When the reaction HfCpCl* → Hf(Cp)* + Cl* on Hf/N-terminated HfN(100) is calculated with RPBE//rev-vdW-DF2, the activation barrier relative to the adsorbed reactant is 0.82 eV. We ran HSE06 on r2SCAN+rVV10 geometries on rock salt Al0.75Sc0.25N with P on 2.08% of the anion sites (cell and ions relaxed to zero stress, single Al₃₆Sc₁₂PN₄₇ SQS cell) (remark: not checked against measurements) and found that its VBO vs. wurtzite phase, anion-site alignment is 0.78 eV and its conduction band minimum relative to that of the wurtzite phase, anion-aligned is -0.53 eV. When the gas-phase protolysis Sn(NH2)2Cl2 + NH3 → Sn(NH2)3Cl + HCl is calculated with ωB97X-D3(BJ), the d(Sn-Cl) for the reacting bond of reactant 1 is 2.31 Å, the MBO of the reacting Sn–Cl bond in reactant 1 is 0.98, the Sn partial charge in the first reactant (Hirshfeld scheme) is 0.63 e, the H–N bond length (reacting bond, second reactant) is 1.01 Å and the Mayer bond index for the H-N bond that reacts in the second reactant is 1.00. We ran DFT (r2SCAN) on the 9 non-hydroxyl O atoms (those within 4 Å of the defect) at interstitial H (charge -1; as a hydroxyl; nearest metals Zn at 2.4 Å, Zn at 2.4 Å, Zn at 2.5 Å, Ga at 2.6 Å and Zn at 2.8 Å) in amorphous Ga-Zn oxide (Ga:Zn = 1:5) (remark: not checked against measurements; a learned potential made the glass; metals trap two of the electrons, and in HSE06 such forms are almost never as stable as charge +1; without the cell's charged background, about 0.2 eV higher per unit of positive charge) and found that its mean initial-state ΔEB(O 1s) relative to the same atoms with no defect is -0.07 eV. When the reaction N2O* → NO* + N* on Ir(111) precovered with 2.9 PF3 per nm² (1.03 nm² cell) is calculated with optB88-vdW//rev-vdW-DF2 (remark: the same calculation in rev-vdW-DF2 missed its lab check on clean surfaces' barriers; the barrier may be too high, as the path starts above the reactants' lowest state; the saddle has no imaginary mode on a rigid slab; an earlier saddle may be higher), the activation barrier relative to the adsorbed reactant is 0.50 eV, the reverse Ea relative to isolated adsorbed products is 1.59 eV, the Ea,app (from the gas-phase reactant) is -0.20 eV and the change in transition-state energy from the clean surface, with both energies relative to the gas is 0.01 eV. We ran DFT (r2SCAN) on the B(Be)-F(O) associate in wurtzite beryllium oxide [P6₃mc, no. 186] (charge 0, C1 symmetry, atom: the defect's F, with 3 Be as neighbours) and found that its single-atom spring constant k_max along the stiffest direction with all other atoms clamped is 12.8 eV/Å², its self-force constant along the middle principal axis with the rest of the lattice frozen is 11.0 eV/Å² and its smallest eigenvalue of the on-site force-constant matrix with all other atoms held fixed is 9.47 eV/Å². We ran PBEsol on r2SCAN+rVV10 geometries on a slab model of the orthorhombic Pca21 ZrO₂ (100) surface (free-standing, 6 cation layers) (polar axis c, 1×2 cell, bare, 1 Nb for Zr and 1 N for O per 51 Å² cell, dopants in the outermost cation layer) (remark: not checked against measurements) and found that its Nb dopant solution energy vs. monoclinic NbON taken in and monoclinic ZrO₂ expelled is -0.102 eV per Nb and its ΔE_vac(doped) − ΔE_vac(undoped) with ΔE_vac taken as dopant-side face minus far face is -0.19 eV. We ran RPBE on rescaled rev-vdW-DF2 geometries on substitutional Ir on one Si site 2.5 Å below the Si-terminated (112) surface of tetragonal WSi₂ (remark: the same calculation in rev-vdW-DF2 missed its lab check on pure metals) and found that its E_f(Ir_Si) with respect to solid Ir and Si is 1.50 eV and its ΔE_seg (this site minus the equivalent site at 4.4 Å depth) is -0.72 eV. When diffusion of interstitial Ru in hafnium silicate [I4₁/amd, no. 141] (path: the lowest for long-range travel along one line, charge +1) is calculated with DFT-PBEsol (remark: a change of spin could lower the barrier; not checked against measurements), the diffusion energy barrier is 1.31 eV and the ΔVm (> 0 if the migration barrier rises under compression) is 1.1 Å3. When the point defect Cuᵢ in ordered Mg₀.₅Zn₀.₅Se [P4̄m2, no. 115] (alloy with ordered site occupancies) is calculated with DD-RSH-CAM (remark: a lower state may be missing; less sure for a partly filled d or f shell; a charge may not be stable; this method missed its lab check), the transition level ε(+1/-1) measured from the VBM is 3.70 eV and the transition level ε(+1/-1) measured down from the CBM is 0.05 eV. When a surface In atom (bonded to 5 O, and to Cl of the adsorbate; 1.3 Å below the adsorbate-free surface's top heavy atom) beside reacted TaCl5 (split into Cl4Ta (on In and O) and Cl (on In)) on bare (111) slab of bixbyite-phase In₂O₃ (adsorbed at a surface density of 0.56 × 10¹⁴ per cm²) is calculated with r2SCAN ΔSCF on r2SCAN+rVV10 geometries (remark: its lab check passed, but had no case like this; its calibration, in a metal, may not carry over; other products may be lower), the In 3d5/2 core-level binding energy (CLBE, from the surface's pre-adsorption vacuum level, aligned to one measured peak) is 449.90 eV. When interstitial hydrogen in amorphous indium tungsten oxide (In:W = 5:1) (165-atom supercell, sample 1) is calculated with HISS + transition-state theory with r2SCAN prefactors (remark: a learned potential made the glass; the activation energy is too high, to judge by measurements on In-Ga-Zn oxides), the Arrhenius activation energy of the defect diffusivity (q = +1, 100–400 °C) is 1.32 eV and the log10 of the diffusion pre-exponential factor D0 in cm²/s, charge state +1, 100 to 400 °C is -1.8. When an O atom (bonded to 2 In, 1 Ga and 1 Zn; 3.16 Å from the defect) at interstitial H (charge -1; as a hydroxyl; nearest metals In at 2.4 Å, Ga at 2.5 Å, In at 2.5 Å, In at 2.6 Å and Zn at 2.7 Å) in amorphous indium gallium zinc oxide with an atomic ratio of In:Ga:Zn = 4:1:1 is calculated with DFT (r2SCAN) (remark: not checked against measurements; a learned potential made the glass; it may ionize in a larger cell; metals trap two of the electrons, and in HSE06 such forms are almost never as stable as charge +1; includes a lasting rearrangement of the glass; without the cell's charged background, about 0.2 eV higher per unit of positive charge; with the core hole its sign may differ), the initial-state O 1s core-level binding energy shift relative to the O average in the defect-free film is -0.07 eV and the initial-state O 1s core-level binding energy shift relative to the same atom in the defect-free structure is -0.22 eV. We ran ωB97X-D3(BJ) on the transition state for gas-phase ligand exchange between MoOCl₃ and SiH₂Cl₂ to give MoH(O)Cl₂ and SiHCl₃ (doublet-state reaction) and found that its r(Mo–Cl) for the bond being broken is 2.40 Å, its Mayer bond index of the breaking Mo···Cl bond is 0.65, its r(Si–H) for the bond being broken is 1.63 Å, its Mayer bond index of the breaking Si···H bond is 0.46, its forming Mo–H bond length is 1.80 Å and its MBO(Mo···H) for the bond being formed is 0.45. When Al/H co-doped o-HfO₂ (nonpolar Pbcn, Al on 3.12% of cation sites, H on 1.56% of anion sites) (cell and ions relaxed to zero stress, single Hf₃₁AlO₆₃H SQS cell) is calculated with r2SCAN+rVV10, the Bader charge of Al (average) is 2.58 e, the Bader charge of Hf (average) is 2.74 e, the Bader charge of O (average) is -1.38 e and the Bader charge of H (average) is -0.66 e. When the point defect Cr(In) in indium phosphide (minimum-energy configuration at every charge state) is calculated with hybrid DFT (HSE06), the transition level ε(+1/0) measured from the VBM is 0.23 eV, the pressure derivative of the (+1/0) level position above the valence-band maximum is 3 meV/GPa and the shift per unit pressure of the (+1/0) trap depth measured from the conduction band edge, EC − ET is 85 meV/GPa. Experiment gives InP (F-43m) a defect level above the valence band of 0.56 eV (for Cr, donor, isolated substitutional, temperature-dependent Hall). We ran LDA on r2SCAN+rVV10 geometries on c-CeO₂(100) (fluorite, Fm-3m, free-standing slab, 6 cation layers) (surface oxygen replaced by chlorine (2 Cl per O), 1 O exchanged per side per 29 Å²) (remark: not checked against measurements) and found that its surface formation energy (mean of both faces, relative to the crystal and free HCl and H2O at 0 K) is 0.6 J m-2, its energy relative to the bulk cubic (fluorite, Fm-3m) phase and free HCl and H2O at 0 K is 175.6 meV per cation, its reaction energy ΔEr of the pristine film with HCl, releasing H₂O, per O replaced by 2 Cl (negative if favourable) is -2.462 eV and its abs. face-to-face vacuum-level offset is 0.00 eV. We ran PBEsol on HSE06 geometries on a vanadium substitutional on Sn in rutile tin dioxide (charge 0, spin 1/2, about D2h symmetry, nucleus: Sn with 6 O at 2.05 to 2.10 Å, 3.69 Å from the atom with the most spin, mean of 4 alike) and found that its Voronoi spin population of the atom is 0.002 electrons. When the pre-reactive complex of the abstraction W(CH₃)₆ + H → W(CH₂)(CH₃)₅ + H₂ in the gas phase (doublet spin state) is calculated with PBE0-D3(BJ)//ωB97X-D3(BJ) (remark: not checked against measurements), the ΔH(298 K) relative to separated reactants is -0.3 kJ mol⁻¹. We ran RPBE on rescaled PBEsol geometries on atomic sulfur adsorbed on the (0001) surface of ruthenium [P6₃/mmc, no. 194] (unreconstructed (011̄9), A and B steps in alternation, terraces 10.5 Å wide on average, B step close-packed (triangular microfacet), step-site S in fcc hollow, 1 terrace Ru + 2 step-edge Ru coordination, 1 S per 8.1 Å of step length) (remark: not checked against measurements) and found that its E − E(most stable terrace site) is -0.12 eV. When the reaction Ga-O + CH3OH → Ga-OCH3 + H-O of one molecule with one Ga-O bond in amorphous InGaZnO4 (at one 2.01 Å bond picked as typical, with the attacked Ga bonded to 5 O, and the leaving O to 2 Ga and 2 Zn at angles of 89°, 106° and 126° to the bond) is calculated with r2SCAN+rVV10 (remark: a learned potential made the glass; other bonds change too; the molecule falls apart with no barrier; includes a lasting rearrangement of the glass), the ZPE-corrected minus uncorrected reaction energy (both measured from the free gas and the empty glass) is 0.08 eV. When the pre-reactive complex of the abstraction Al(C₂H₅)₃ + Br → Al(C₂H₄)(C₂H₅)₂ + HBr in the gas phase (doublet spin state) is calculated with ωB97X-D3(BJ), the carbon–hydrogen distance for the bond that the reaction cleaves is 1.10 Å, the Mayer bond order of the C–H bond broken in the reaction is 0.96, the Br–H separation for the bond created by the reaction is 3.24 Å and the bond order (Mayer) of the Br–H bond formed on going from reactants to products is 0.00. When an O atom (bonded to 3 Ga and 1 Zn at 1.84 to 2.23 Å) in amorphous indium gallium zinc oxide with an atomic ratio of In:Ga:Zn = 1:4:1 (defect-free quenched configuration #8) is calculated with r2SCAN with semicore states (remark: such values missed their lab check; a learned potential made the glass), the ¹⁷O C_Q is 3.34 MHz. We ran DFT-PBEsol on perovskite BaTiO3 with 2 Bi for Ba and 2 Sc for Ti in 8 formula units (one quasi-random cell, stress-free, space group Cm, pseudocubic axes a ≤ b ≤ c) (remark: not checked against measurements) and found that its lattice constant a is 3.981 Å, its b-axis length is 3.981 Å, its lattice parameter c is 4.132 Å, its volume per formula unit is 65.47 Å3, its average inter-octahedral bond angle at the shared anions is 168.8 degrees and its maximum lattice angle deviation from 90° is 0.5 degrees. When gaseous Fe(NO)2 (name: dinitrosyliron) is calculated with G0W0@ωB97X-D3(BJ)//ωB97X-D3(BJ) (remark: not checked against measurements; spin-contaminated), the vertical ionization energy from occupied level 19 (counted from the HOMO, degenerate levels as one) is 34.6 eV and the vertical ionization energy from occupied level 20 (counted from the HOMO, degenerate levels as one) is 35.8 eV. When the etch step (*Ge)(*Si)(*SiH)GeF + HF(g) + H2O(g) → (*Si)(*SiH)GeF2 + *GeH + H2O(g) (HF breaking the Ge-Ge back bond, with H2O as the proton's relay) on H-terminated Si₀.₅Ge₀.₅(100)-(2×1) with one H per dimer atom (Ge site, starting neighbours F 1.77 Å, Si 2.40 Å, Si 2.47 Å, Ge 2.44 Å, the 2.44 Å bond breaks, 1.22 nm² surface cell) is calculated with r2SCAN+rVV10 (remark: not checked against measurements; one random arrangement of the alloy), the simultaneous adsorption energy of both reactant molecules (below zero when bound) is -1.08 eV, the ΔE (separated reactants → separated products) is 0.10 eV, the adsorbed product complex energy with respect to the isolated reactants is -0.31 eV and the E_des of the gaseous product is 0.40 eV. We ran DFT (r2SCAN) on the Fᵢ-Fᵢ associate in germanium (at the measured lattice, charge 0, C2h symmetry, local vibrational mode: the 2nd highest of 4, shared by the defect's F and F) (remark: the cell may be too small) and found that its modal KE fraction on the other defect F is 0.42, its mode kinetic energy fraction on one of the two defect F atoms is 0.42, its higher of the kinetic energy distribution (KED) fractions for the 2 germanium atoms 1.96 Å from the defect's fluorine is 0.05, its fraction of the mode's kinetic energy on a Ge atom 1.96 Å from the defect's F atom (smaller fraction of 2 such atoms) is 0.05 and its vibration angle from a ⟨111⟩ direction for the other defect F atom is 3 degrees. We ran r2SCAN + T-matrix and Boltzmann transport on the point defect Cr(Ga) in alpha-gallium oxide (neutral charge state, spin moment 3 μB, orientationally averaged) (remark: this method missed its lab check; leaves out scattering by the defect's spin or reorientation) and found that its kL (300 K, defect conc. 1e17 cm⁻³) is 16.3 W/m-K, its lattice thermal conductivity at room temperature for a defect concentration of 1 × 10¹⁸ cm⁻³ is 16.3 W/m-K, its κL at room temperature with 1 × 10¹⁹ defects/cm³ is 16.3 W/m-K, its lattice thermal conductivity at room temperature for a defect concentration of 1 × 10²⁰ cm⁻³ is 16.0 W/m-K and its lattice thermal conductivity (LTC) with 1 × 10^21 defects/cm^3 at room temperature is 14.1 W/m-K. When an N atom (in H5N2Si; bonded to 2 H and N; accepting an H bond from O, donating an H bond to O) of the adsorbed product of the step O-SiH3* + N2H4 → O-SiH2(NHNH2)* + H2 (earlier: SiH3(NiPr2) binds at O-H and loses NiPr2 as HNiPr2) on α-cristobalite SiO₂(101) with 4.9 Q³ silanols/nm² (adsorbed at a surface density of 0.61 × 10¹⁴ per cm²) is calculated with r2SCAN on r2SCAN+rVV10 geometries (remark: the product may have lower forms), the initial-state Bader charge of N (no core hole) is -0.82 e, the Bader charge on N in the core-hole state, including the charge of the hole is -0.93 e and the screening electrons gained by the adsorbate with the core hole (Bader count, which overstates charge transfer) is 0.13. We ran HSE06 on r2SCAN geometries on a Ga atom (bonded to 4 O; 3.59 Å from the defect) at an O vacancy (charge 0; the missing O was bonded to 2 Ga and 1 Zn; nearest metals Ga at 1.6 Å, Zn at 1.7 Å, Ga at 2.8 Å, Zn at 3.0 Å and Ga at 3.2 Å) in amorphous Ga-Zn oxide (Ga:Zn = 1:1) (remark: such values missed their lab check; a learned potential made the glass) and found that its ⁷¹Ga C_Q is -15.1 MHz. We ran r2SCAN ΔSCF on r2SCAN+rVV10 geometries on a surface Zr atom (bonded to 6 O, and to O of the adsorbate; 1.7 Å below the adsorbate-free surface's top heavy atom) beside intact adsorbed acetone on hydroxylated monoclinic ZrO₂(1̄11) surface (4.5 bridging OH/nm²) (adsorbed at a surface density of 0.75 × 10¹⁴ per cm²) (remark: its lab check passed, but had no case like this; a bond of the surface opens; less sure for a transition metal in a compound) and found that its Zr 3d5/2 binding energy shift relative to the substrate peak is -0.13 eV, its initial-state component of the Zr 3d5/2 binding energy shift with respect to the substrate line is -0.22 eV and its final-state contribution to the Zr 3d5/2 core-level shift relative to the substrate peak is 0.09 eV. We ran r2SCAN+rVV10 on the band of the N-H stretch of weakly hydrogen-bonded NH bonded to two Si (one mode per cell) at the reacting site after the step Ru(chd)(CO)3 → Ru(chd)(CO)2* + CO (chd = 1,3-cyclohexadiene) on β-Si₃N₄(0001) (NH₂: 6.0 nm⁻², NH: 6.0 nm⁻²) (supercell cross-section 1.5 nm²) (remark: not checked against measurements; the product may have lower forms) and found that its IIR per cell (E ⊥ surface) is 6.5 km/mol.